DFT results

r2SCAN predicts that VMo3 (space group Fm-3m) has a bulk modulus of 258 GPa.
r2SCAN predicts that Cd2SiS4 (space group I-4) has a bulk modulus of 38 GPa.
r2SCAN gives B4YZr (space group Pmmm, No. 47) a bulk modulus of 201 GPa.
r2SCAN gives Eu3LiO4 (space group Pnma, No. 62) a bulk modulus of 99 GPa.
r2SCAN+U+rVV10 predicts that gamma-FeHO2 (space group Cmc21, No. 36) has a bulk modulus of 101 GPa. Experiment gives FeHO2 (goethite, Pnma) a bulk modulus of 140.3 GPa (298 K, fitted with K' = 4.6, diamond anvil cell XRD).
r2SCAN gives AuIr7N16 (space group P1, No. 1) a bulk modulus of 331 GPa.
r2SCAN gives AlCa10O50Si10TaTi8 (space group P-1, No. 2) a bulk modulus of 134 GPa.
r2SCAN predicts that Hf4Ni4Si7 (space group I4/mmm, No. 139) has a bulk modulus of 183 GPa.
r2SCAN+rVV10 gives Rb2ErCl5 (space group Pnma) a bulk modulus of 19 GPa.
r2SCAN predicts that Ta3Te4S2 (space group C2/m) has a bulk modulus of 24 GPa.
r2SCAN+rVV10 predicts that monoclinic GeP (space group C2/m) has a bulk modulus of 34 GPa.
r2SCAN+rVV10 gives V4O5F7 (space group P1) a bulk modulus of 40 GPa.